Simulation summary

CoTa5Si2 [No. 115] by M06-SX => electronic DOS in a window of about ±0.2 eV centered on the Fermi energy 0.333 states/eV per atom